Q: What does DFT-r2SCAN give for orthorhombic Mg1 Ni1 Sn2 (#65)?
A: The Bader volume averaged over Mg sites is 7.7 Å^3, the Bader volume averaged over Ni sites is 22.5 Å^3 and the Bader volume averaged over Sn sites is 27.2 Å^3.

Task: estimate the DFT-r2SCAN result for orthorhombic Ge1 Ir2 Mg2 (#71).
Answer: 5d orbital population per Ir atom (occupied states) 8.4, iridium 5d band centre (filled states only, Fermi level at zero) -2.88 eV, 4s orbital population per Ge atom (occupied states) 1.5, germanium 4s band centre (filled states only, Fermi level at zero) -9.64 eV, 4p orbital population per Ge atom (occupied states) 3.0 and germanium 4p band centre (filled states only, Fermi level at zero) -4.61 eV

Q: What does r2SCAN+rVV10 give for trigonal Cs2 Ga6 Ge3 S14 (#164)?
A: The Vzz(Cs) is 4.98 ×10²¹ V/m², the EFG asymmetry parameter η at the Cs site is 0.00, the magnitude of the Cs quadrupole coupling constant is 0.413 MHz, the highest ν_NQR(Cs) is 0.088 MHz, the Vzz(Ga) is 3.50 ×10²¹ V/m² and the EFG asymmetry parameter η at the Ga site is 0.09.

Q: What does r2SCAN+rVV10 give for monoclinic C4H12CoN2O6S2 (#14)?
A: The magnitude of the Co quadrupole coupling constant is 134 MHz, the highest ν_NQR(Co) is 26.1 MHz, the Vzz(S) is -3.24 ×10²¹ V/m², the EFG asymmetry parameter η at the S site is 0.64, the magnitude of the S quadrupole coupling constant is 5.44 MHz and the highest ν_NQR(S) is 2.90 MHz.

Q: What does DFT-r2SCAN give for rhombohedral Al2 Cu15 Y2 (#166)?
A: The spectral reflectance R(λ) at 450 nm is 60 %, the spectral reflectance R(λ) at 550 nm is 64 %, the spectral reflectance R(λ) at 633 nm is 68 % and the spectral reflectance R(λ) at 650 nm is 71 %.

Task: estimate the r2SCAN+U result for rhombohedral Co1 O12 Ra4 Re2 (#166).
Answer: calculated bandgap energy 2.04 eV

Task: estimate the DFT-r2SCAN result for monoclinic Cu1 Mg1 Rh6 (#12).
Answer: elastic constant C11 356 GPa, elastic constant C12 177 GPa, elastic constant C13 131 GPa, elastic constant C22 309 GPa, elastic constant C23 183 GPa and elastic constant C33 348 GPa

Q: What does DFT-r2SCAN give for tetragonal Cu1 Pd6 Sn1 (#123)?
A: The density of states at the Fermi level is 0.81 per eV per atom.

Task: estimate the DFT-r2SCAN result for orthorhombic Ag1 Cu3 (#47).
Answer: PDOS(EF) of copper 3d orbitals per eV per atom of Cu 0.092 and PDOS(EF) of silver 4d orbitals per eV per atom of Ag 0.048

Q: What does DFT-r2SCAN give for rhombohedral Al9 La1 Sr2 (#166)?
A: The first-neighbor distance r(Al–Al) is 2.70 Å, the La–Al nearest-neighbor distance is 3.33 Å and the Sr–Al nearest-neighbor distance is 3.34 Å.

Q: What does DFT-r2SCAN give for monoclinic Ca3 La2 Pt2 (#12)?
A: The elastic constant C44 is 14.2 GPa, the elastic constant C55 is 8.1 GPa, the elastic constant C66 is 18.9 GPa, the elastic constant C15 is -3.5 GPa, the elastic constant C25 is -2.1 GPa and the elastic constant C35 is -1.9 GPa.

Q: What does r2SCAN+U give for brannerite UTi2O6?
A: The Bader volume averaged over U sites is 16.6 Å^3, the Bader volume averaged over Ti sites is 6.9 Å^3 and the Bader volume averaged over O sites is 13.8 Å^3.

Q: What does DFT-r2SCAN give for La8Cu2Al (C2/m)?
A: The imaginary dielectric function ε2 (interband only) at 3 eV is 8.8 and the imaginary dielectric function ε2 (interband only) at 5 eV is 4.5.

Q: What does DFT-r2SCAN give for trigonal Au7 Cu3 Pd1 (#156)?
A: The E_form is 0.01 eV/atom.

Task: estimate the DFT-r2SCAN result for monoclinic Ag1 S3 Sr1 Y1 (#11).
Answer: E_hull 22 meV/atom, cohesive energy 4.80 eV/atom and mass density 4.43 g/cm^3

Q: What does DFT-r2SCAN give for orthorhombic Ca1 Ni2 Y1 (#38)?
A: The spectral width of the hyperbolic regime is 0.01 eV and the interband ε2 averaged over 800–2500 nm is 32.